Computed values

[r²SCAN] orthorhombic CrRhAs2 [Pmc21]: magnetic moment = 0.61 μB/atom
[r2SCAN+U] monoclinic vanadium oxydifluoride [P21/c]: magnetic moment = 0.00 μB/atom
[r2SCAN+rVV10] orthorhombic Y2As [Cmcm]: magnetic moment = 0.22 μB/atom
[r2SCAN+rVV10] rhombohedral Tl3ScPu3S8 [R-3m]: magnetic moment = 0.00 μB/atom
[r²SCAN] orthorhombic YFeC2 [Amm2]: magnetic moment = 0.00 μB/atom
[r2SCAN+rVV10] monoclinic KPuSn2Br8 [P2/m]: magnetic moment = 0.42 μB/atom
[r²SCAN] CrTi4Se8 [C2/m]: magnetic moment = 0.00 μB/atom
[r²SCAN] monoclinic Na3MnRh2S6 [C2/m]: magnetic moment = 0.00 μB/atom
[r²SCAN] orthorhombic CoNi14Cu [Amm2]: magnetic moment = 0.73 μB/atom
[r²SCAN] Ce2PtSi2 [C2/m]: magnetic moment = 0.44 μB/atom
[r2SCAN+U] BeVF5 [C2/c]: magnetic moment = 0.29 μB/atom
[r²SCAN] trigonal AgRhAsO6 [P-31c]: magnetic moment = 0.11 μB/atom
[r²SCAN] cubic Ra2SrIrO6 [Fm-3m]: magnetic moment = 0.00 μB/atom
[r²SCAN] monoclinic Ti8AlSn2 [C2/m]: magnetic moment = 0.00 μB/atom
[r2SCAN+U] monoclinic Ra2MoF8 [C2/m]: magnetic moment = 0.18 μB/atom
[r2SCAN+rVV10] monoclinic Tl2InPuBr8 [P2/m]: magnetic moment = 0.42 μB/atom